- a shorted capacitor of wurtzite ZnO (0001) between Si-ended CoSi2(111) electrodes, 8 cation planes thick, fluorite-type CoSi2 strained to fit the film, abrupt single-domain model, planes counted from the interface that the polarization points away from: r2SCAN+rVV10 (remark: not checked against measurements; an electrode reconstructed) mean cation Bader charge in cation plane 1 1.24 e, mean cation Bader charge in cation plane 2 1.24 e, mean cation Bader charge in cation plane 3 1.26 e, mean cation Bader charge in cation plane 4 1.26 e, mean cation Bader charge in cation plane 5 1.26 e, mean cation Bader charge in cation plane 6 1.26 e
- one Ni atom replacing one Si atom 1.5 Å under the Si-terminated (011) face of IrSi, axes b < a < c: BEEF-vdW on rescaled rev-vdW-DF2 geometries (remark: the same calculation in rev-vdW-DF2 missed its lab check on pure metals) substitution energy (Ni taken from ferromagnetic solid Ni, Si returned to solid Si) 2.29 eV, segregation energy (from the like site 4.5 Å deep, negative if this site is favored) -0.34 eV